In$_{8}$P$_{5}$As$_{3}$ (P3m1), substitutional Si impurity at the P site (site 5 of 5), site fraction 1/15 by HSE06 → calculated gap between filled and empty levels 0.000 eV
ferroelectric LN (R3c), substitutional Ca impurity at the Nb site, site fraction 1/8 by DD-RSH-CAM → calculated gap between filled and empty levels 4.066 eV, net spin moment of the cell 3 μB, largest spin moment on one atom 0.758 μB
La$_{6}$SiGe$_{2}$Se$_{3}$ (C2/m), neutral Ge vacancy defect, 36-site supercell by HSE06 → calculated gap between filled and empty levels 0.000 eV
In$_{6}$Ga$_{2}$As$_{7}$Sb (Cm), neutral antisite Sb on the In sublattice (site 3 of 6), 48-site supercell by HSE06 → calculated gap between filled and empty levels 0.000 eV
Zn$_{3}$Mo$_{2}$O$_{9}$ (P2$_{1}$/m), substitutional Cu impurity at the Zn site (site 3 of 3), site fraction 1/6 by B1WC → calculated gap between filled and empty levels 2.834 eV, net spin moment of the cell 1 μB, largest spin moment on one atom 0.715 μB
Pb7Se4Te3 (Immm), neutral Te interstitial, 28-atom cell by LDA (remark: doubtful: the cell, or its vacuum, may be too small for this result) → calculated gap between filled and empty levels 0.000 eV
La$_{3}$SbO$_{3}$ (P$\bar{1}$), substitutional Ge impurity at the Sb site, site fraction 1/4 by HSE06 → calculated gap between filled and empty levels 0.000 eV
strontium orthovanadate (R$\bar{3}$m), substitutional Ce impurity at the vanadium site, site fraction 1/4 by DD-r2SCANH → calculated gap between filled and empty levels 0.000 eV
AcAuAsH (P3m1), substitutional Mg impurity at the Au site, site fraction 1/8 by HSE06 → calculated gap between filled and empty levels 0.000 eV
GeSi$_{7}$ (C2/m), neutral native Si interstitial, 48-site supercell by vdW-DF3-opt2 → calculated gap between filled and empty levels 0.000 eV
TaNb$_{5}$P$_{6}$ (C2) by HSE06 → calculated gap between filled and empty levels 0.102 eV
LuAlNb$_{2}$O$_{8}$ (P1), neutral Nb vacancy defect (5-fold site), 36-site supercell by r2SCAN+D3(BJ) → calculated gap between filled and empty levels 1.089 eV
Sr3VN3 (Cmcm), neutral N vacancy (site 1 of 2), 28-atom cell by PBEsol → calculated gap between filled and empty levels 0.015 eV
SnGeSe$_{2}$ (Cm), neutral Sn vacancy defect (site 2 of 4), 48-site supercell by HSE12 → calculated gap between filled and empty levels 0.000 eV
Ga$_{2}$Al$_{2}$BN$_{5}$ (Imm2), substitutional Si impurity at the N site (site 1 of 5), 20% Si-doped by HSE06 → calculated gap between filled and empty levels 0.000 eV
gallium(III) arsenide, substitutional Ir impurity at the Ga site, site fraction 1/16 by HSE06 → calculated gap between filled and empty levels 0.000 eV, net spin moment of the cell 2 μB, largest spin moment on one atom 1.002 μB